First-principles data

Task: estimate the DFT (PBEsol) result for the (100) facet of tetragonal Ca4Bi2O [I4/mmm] (7.0 Å thick).
Answer: computed VBM–CBM gap 0.00 eV

Q: What does HSE06 hybrid DFT give for the (11-20) surface of ZrSiC2 [R3m] (8.2 Å film)?
A: The electron affinity is 2.62 eV.

Task: estimate the DFT (PBEsol) result for neutral Al on the Ru site in cubic NbRu2Al [Fm-3m] (32 atoms per supercell) (remark: doubtful).
Answer: DOS within ~0.4 eV of EF 0.189 states/eV per atom

Task: estimate the EAM (force field) result for the (10-10) facet of hcp Ni (8.6 Å thick).
Answer: E_surf 1.73 J/m²
Measurements on Ni (Fm-3m) find a mean surface energy of 2.28 J/m² (solid-vapor surface).

Task: estimate the DFT (PBE) result for rhombohedral BaSrTi2O6 [R3m].
Answer: total (electronic + ionic) dielectric constant 55.8
When Ba0.5Sr0.5TiO3 (alloy, Pm-3m) is measured, the static permittivity is 1994 (ceramic, 298 K, at 100 MHz).

Q: What does r2SCAN+rVV10 give for BaAlSi [P-6m2]?
A: The DOS within ~0.4 eV of EF is 0.487 states/eV per atom.

Task: estimate the vdW-DF-C09 result for the (111) facet of awaruite (Ni3Fe) (8.2 Å thick) (remark: doubtful: it includes the strain energy of another functional's geometry).
Answer: E_surf 2.81 J/m²

Task: estimate the r2SCAN meta-GGA result for the (001) facet of argutite (GeO2) (7.2 Å thick).
Answer: electron affinity 6.13 eV

Task: estimate the HSE06@PBE result for a sheet of Janus SnSSe [P3m1] (3 ML) (remark: doubtful).
Answer: E_vac − E_VBM 6.11 eV

Task: estimate the DFT (PBEsol) result for monoclinic TiGeN2O [Cc].
Answer: formation enthalpy -1.25 eV atom⁻¹

Q: What does MACE-MPA-0 (machine-learned potential) give for beta-AlGaO3?
A: The Ga2O3–Al2O3 mixing energy (C2/m endmembers as reference) is 19.36 meV atom⁻¹.

Task: estimate the DFT (PBE) result for a neutral C monovacancy in hexagonal TiWCP [P-6m2] (32-atom cell, chemical potentials of the pure elements).
Answer: formation energy E_f 1.03 eV

Q: What does TPSS give for neutral Ga on the Al site in rhombohedral InGa2AlO6 [R3] (40-atom cell, chemical potentials of the pure elements) (remark: doubtful: it includes the strain energy of another functional's geometry)?
A: The formation energy E_f is 3.07 eV.

Task: estimate the PET-MAD-S 1.6 (machine-learned potential) result for a neutral V-on-P antisite in ZrVP [Pnma] (24-atom cell, from the pure elements).
Answer: formation energy E_f 4.56 eV

Q: What does DFT (PBEsol) give for monoclinic ordered Ge0.75Si0.25O2 [C2/m]?
A: The average volume per atom is 9.0 Å³ per atom.

Q: What does GFN1-xTB (tight binding) give for a neutral Nb monovacancy in cubic GaNb4Se8 [F-43m] (26 atoms per supercell)?
A: The DOS within ~0.4 eV of EF is 0.958 states/eV per atom.